Calculated properties

Crystal; Symmetry; Theory; Mean imaginary part of the interband dielectric function from 800 to 2500 nm
GaAuMn4C2; P-6m2, hexagonal; r2SCAN; 49